Computed values

Compound, Method, Remark, Result
β-(AlₓGa₁₋ₓ)₂O₃ (x = 0.25)/β-Al₀.₇₅In₀.₅Ga₀.₇₅O₃ heterojunction (substrate: β-Ga₂O₃(001)), a dielectric-dependent hybrid + SOC, this method failed a lab check: barrier for holes, VBO (β-Al₀.₅Ga₁.₅O₃ − β-Al₀.₇₅In₀.₅Ga₀.₇₅O₃) -0.089 eV
Al0.25Ga0.75N/GaN on ZnO(0001), HSE06 + SOC, this method failed a lab check: barrier for holes, VBO (Al₀.₂₅Ga₀.₇₅N − GaN) -0.139 eV
SrZrₓSn₁₋ₓO₃ (x = 0.25)/LaₓY₁₋ₓScO₃ (x = 0.5) heterojunction (substrate: SrZr₀.₂₅Sn₀.₇₅O₃(001)), a dielectric-dependent hybrid + SOC, -, VBO (SrZr₀.₂₅Sn₀.₇₅O₃ − La₀.₅Y₀.₅ScO₃) -0.634 eV; computed Eg(SrZr₀.₂₅Sn₀.₇₅O₃) 5.327 eV; computed Eg(La₀.₅Y₀.₅ScO₃) 6.161 eV
BiScO₃/BaₓPb₁₋ₓHfO₃ (x = 0.5) heterojunction (substrate: BiScO₃(001)), a dielectric-dependent hybrid + SOC, -, VBO (BiScO₃ − Ba₀.₅Pb₀.₅HfO₃) 0.365 eV; computed Eg(BiScO₃) 3.488 eV; computed Eg(Ba₀.₅Pb₀.₅HfO₃) 3.945 eV
AlₓGa₁₋ₓN (x = 0.375)/AlₓGa₁₋ₓN (x = 0.5) heterojunction (substrate: AlN(0001)), HSE06 + SOC, this method failed a lab check: barrier for holes, VBO (Al₀.₃₇₅Ga₀.₆₂₅N − Al₀.₅Ga₀.₅N) 0.041 eV
KₓNa₁₋ₓNbO₃ (x = 0.5)/KTaO₃ heterojunction (substrate: SrTiO₃(001)), a dielectric-dependent hybrid + SOC, -, VBO (K₀.₅Na₀.₅NbO₃ − KTaO₃) 0.174 eV; computed Eg(K₀.₅Na₀.₅NbO₃) 3.110 eV; computed Eg(KTaO₃) 3.854 eV
KTaO3/SrZrO3 on SrZrO3(001), a dielectric-dependent hybrid + SOC, -, VBO (KTaO₃ − SrZrO₃) 0.556 eV; computed Eg(KTaO₃) 3.526 eV; computed Eg(SrZrO₃) 5.925 eV
β-Al1.5In0.5O3/β-Al0.5Ga1.5O3 on β-Al0.5Ga1.5O3(−201), a dielectric-dependent hybrid + SOC, this method failed a lab check: barrier for holes, VBO (β-Al₁.₅In₀.₅O₃ − β-Al₀.₅Ga₁.₅O₃) 0.027 eV
YₓBi₁₋ₓGaO₃ (x = 0.5)/YGaO₃ heterojunction (substrate: YGaO₃(001)), a dielectric-dependent hybrid + SOC, -, VBO (Y₀.₅Bi₀.₅GaO₃ − YGaO₃) 1.263 eV; computed Eg(Y₀.₅Bi₀.₅GaO₃) 4.325 eV; computed Eg(YGaO₃) 6.492 eV
In₀.₁₂₅Al₀.₆₂₅Ga₀.₂₅N/InₓGa₁₋ₓN (x = 0.25) heterojunction (substrate: GaN(0001)), HSE06 + SOC, this method failed a lab check: barrier for holes, VBO (In₀.₁₂₅Al₀.₆₂₅Ga₀.₂₅N − In₀.₂₅Ga₀.₇₅N) -0.517 eV
HgₓZn₁₋ₓSe (x = 0.4375)/GaAs₁₋ₓSbₓ (x = 0.4375) heterojunction (substrate: AlAs₀.₆₂₅Sb₀.₃₇₅(110)), HSE06 + SOC, -, VBO (Hg₀.₄₃₇₅Zn₀.₅₆₂₅Se − GaAs₀.₅₆₂₅Sb₀.₄₃₇₅) -0.863 eV; computed Eg(Hg₀.₄₃₇₅Zn₀.₅₆₂₅Se) 0.994 eV; computed Eg(GaAs₀.₅₆₂₅Sb₀.₄₃₇₅) 0.742 eV
SrₓPb₁₋ₓZrO₃ (x = 0.5)/BaHfₓSn₁₋ₓO₃ (x = 0.75) heterojunction (substrate: LaScO₃(001)), a dielectric-dependent hybrid + SOC, -, VBO (Sr₀.₅Pb₀.₅ZrO₃ − BaHf₀.₇₅Sn₀.₂₅O₃) 1.402 eV; computed Eg(Sr₀.₅Pb₀.₅ZrO₃) 4.166 eV; computed Eg(BaHf₀.₇₅Sn₀.₂₅O₃) 6.331 eV
InₓAl₁₋ₓP (x = 0.625)/ZnₓCd₁₋ₓS (x = 0.375) heterojunction (substrate: Ge(110)), HSE06 + SOC, -, VBO (In₀.₆₂₅Al₀.₃₇₅P − Zn₀.₃₇₅Cd₀.₆₂₅S) 0.918 eV; computed Eg(In₀.₆₂₅Al₀.₃₇₅P) 2.075 eV; computed Eg(Zn₀.₃₇₅Cd₀.₆₂₅S) 2.442 eV
AlₓGa₁₋ₓAs (x = 0.6875)/MgS heterojunction (substrate: Ge(110)), HSE06 + SOC, -, VBO (Al₀.₆₈₇₅Ga₀.₃₁₂₅As − MgS) 2.484 eV; computed Eg(Al₀.₆₈₇₅Ga₀.₃₁₂₅As) 1.948 eV; computed Eg(MgS) 4.534 eV
KₓNa₁₋ₓTaO₃ (x = 0.5)/LaGaO₃ heterojunction (substrate: K₀.₅Na₀.₅TaO₃(001)), a dielectric-dependent hybrid + SOC, -, VBO (K₀.₅Na₀.₅TaO₃ − LaGaO₃) -0.127 eV; computed Eg(K₀.₅Na₀.₅TaO₃) 3.946 eV; computed Eg(LaGaO₃) 5.657 eV
KₓAg₁₋ₓTaO₃ (x = 0.5)/KTaₓNb₁₋ₓO₃ (x = 0.5) heterojunction (substrate: K₀.₅Ag₀.₅TaO₃(001)), a dielectric-dependent hybrid + SOC, -, VBO (K₀.₅Ag₀.₅TaO₃ − KTa₀.₅Nb₀.₅O₃) 0.215 eV; computed Eg(K₀.₅Ag₀.₅TaO₃) 3.584 eV; computed Eg(KTa₀.₅Nb₀.₅O₃) 3.332 eV
PbZr0.25Ge0.75O3/K0.5Na0.5TaO3 on K0.5Na0.5TaO3(001), a dielectric-dependent hybrid + SOC, -, VBO (PbZr₀.₂₅Ge₀.₇₅O₃ − K₀.₅Na₀.₅TaO₃) 0.870 eV; computed Eg(PbZr₀.₂₅Ge₀.₇₅O₃) 3.219 eV; computed Eg(K₀.₅Na₀.₅TaO₃) 3.946 eV
SrₓCa₁₋ₓSnO₃ (x = 0.5)/LaGaₓSc₁₋ₓO₃ (x = 0.5) heterojunction (substrate: SrZr₀.₅Ti₀.₅O₃(001)), a dielectric-dependent hybrid + SOC, -, VBO (Sr₀.₅Ca₀.₅SnO₃ − LaGa₀.₅Sc₀.₅O₃) -0.735 eV; computed Eg(Sr₀.₅Ca₀.₅SnO₃) 4.596 eV; computed Eg(LaGa₀.₅Sc₀.₅O₃) 6.485 eV
Ba0.5Pb0.5SnO3/K0.5Ag0.5TaO3 on SrSnO3(001), a dielectric-dependent hybrid + SOC, -, VBO (Ba₀.₅Pb₀.₅SnO₃ − K₀.₅Ag₀.₅TaO₃) -0.117 eV; computed Eg(Ba₀.₅Pb₀.₅SnO₃) 3.112 eV; computed Eg(K₀.₅Ag₀.₅TaO₃) 3.552 eV
BiAlO₃/CaHfₓTi₁₋ₓO₃ (x = 0.25) heterojunction (substrate: BiAlO₃(001)), a dielectric-dependent hybrid + SOC, -, VBO (BiAlO₃ − CaHf₀.₂₅Ti₀.₇₅O₃) 1.041 eV; computed Eg(BiAlO₃) 2.973 eV; computed Eg(CaHf₀.₂₅Ti₀.₇₅O₃) 4.099 eV
β-Al₀.₂₅In₀.₅Ga₁.₂₅O₃/β-(InₓGa₁₋ₓ)₂O₃ (x = 0.125) heterojunction (substrate: β-Al₀.₂₅In₀.₅Ga₁.₂₅O₃(010)), a dielectric-dependent hybrid + SOC, this method failed a lab check: barrier for holes, VBO (β-Al₀.₂₅In₀.₅Ga₁.₂₅O₃ − β-In₀.₂₅Ga₁.₇₅O₃) 0.103 eV
CaZrO₃/KTaO₃ heterojunction (substrate: NdScO₃(001)), a dielectric-dependent hybrid + SOC, -, VBO (CaZrO₃ − KTaO₃) -0.338 eV; computed Eg(CaZrO₃) 6.144 eV; computed Eg(KTaO₃) 3.717 eV
AlₓGa₁₋ₓN (x = 0.375)/In₀.₁₈₇₅Al₀.₃₇₅Ga₀.₄₃₇₅N heterojunction (substrate: GaN(0001)), HSE06 + SOC, this method failed a lab check: barrier for holes, VBO (Al₀.₃₇₅Ga₀.₆₂₅N − In₀.₁₈₇₅Al₀.₃₇₅Ga₀.₄₃₇₅N) -0.167 eV
LaAlₓLu₁₋ₓO₃ (x = 0.5)/SrTiO₃ heterojunction (substrate: SrTiO₃(001)), a dielectric-dependent hybrid + SOC, -, VBO (LaAl₀.₅Lu₀.₅O₃ − SrTiO₃) -0.135 eV; computed Eg(LaAl₀.₅Lu₀.₅O₃) 6.658 eV; computed Eg(SrTiO₃) 3.447 eV